## shorted BaTiO3-based FeCAP (P4mm phase, (001) orientation) with Au(001) electrodes, 16 cation planes thick, ending in TiO2 below and BaO above, fcc Au strained to fit the film, abrupt single-domain model, polarized toward the top interface, planes counted from the interface that the polarization points away from
r2SCAN+rVV10 results
remark: not checked against measurements
mean net Bader charge on the cations of cation layer 13: 2.29 e
mean net Bader charge on the cations of cation layer 14: 1.57 e
mean net Bader charge on the cations of cation layer 15: 2.28 e
mean net Bader charge on the cations of cation layer 16: 1.56 e

## a shorted capacitor of tetragonal (P4mm) PbTiO3 (001) between Pt(001) electrodes, 17 cation planes thick, ending in TiO2, fcc Pt strained to fit the film, abrupt single-domain model, with Hf in place of all the outermost cations at its top interface, polarized away from the top interface, planes counted from the interface that the polarization points away from
r2SCAN+rVV10 results
remark: not checked against measurements
mean net Bader charge on the cations of cation layer 13: 2.29 e
mean net Bader charge on the cations of cation layer 14: 1.43 e
mean net Bader charge on the cations of cation layer 15: 2.28 e
mean net Bader charge on the cations of cation layer 16: 1.43 e
mean net Bader charge on the cations of cation layer 17: 2.12 e